NF₃·HF in P-1, No. 2 by the Bethe-Salpeter equation for an X-ray absorption spectrum (on r2SCAN's bands) → N K-edge XANES first-peak cross section (BSE) 21.06 Mb
(NF₃)(CF₄) in Cm, No. 8 by the Bethe-Salpeter equation for an X-ray absorption spectrum (on r2SCAN's bands) → N K-edge XANES first-peak cross section (BSE) 25.1 Mb
hexagonal ammonium fluoride, element: N by the Bethe-Salpeter equation for an X-ray absorption spectrum (on r2SCAN's bands) → N K-edge XANES first-peak cross section (BSE) 5.75 Mb
zinc nitrate in R-3, No. 148 by the Bethe-Salpeter equation for an X-ray absorption spectrum (on r2SCAN's bands) → N K-edge XANES first-peak cross section (BSE) 7.24 Mb
(NO)(CO₂)(BF₄) in P2₁/m, No. 11 by the Bethe-Salpeter equation for an X-ray absorption spectrum (on r2SCAN's bands) → N K-edge XANES first-peak cross section (BSE) 15.44 Mb
cubic dinitrogen tetroxide by the Bethe-Salpeter equation for an X-ray absorption spectrum (on r2SCAN's bands) → N K-edge XANES first-peak cross section (BSE) 6.73 Mb
sinoite (disilicon dinitride oxide) by the Bethe-Salpeter equation for an X-ray absorption spectrum (on r2SCAN's bands) → N K-edge XANES first-peak cross section (BSE) 3.84 Mb
BNSO₅F₂ in P1, No. 1 by the Bethe-Salpeter equation for an X-ray absorption spectrum (on r2SCAN's bands) → N K-edge XANES first-peak cross section (BSE) 14.11 Mb
Nd(NO₃)(OH)₂ in P-1, No. 2 by the Bethe-Salpeter equation for an X-ray absorption spectrum (on r2SCAN's bands) → N K-edge XANES first-peak cross section (BSE) 7.16 Mb